Calculated properties

Formula  Space group  Method  Result
Y₆Co₂Sn  Immm, no. 71  DFT (r2SCAN)  avg. Bader charge (Y) 1.08 e; avg. Bader charge (Co) -2.04 e; avg. Bader charge (Sn) -2.40 e
Sc2ZnAl3  Pmm2  DFT (r2SCAN)  interband contribution to ε2 at 3 eV 16; interband contribution to ε2 at 5 eV 10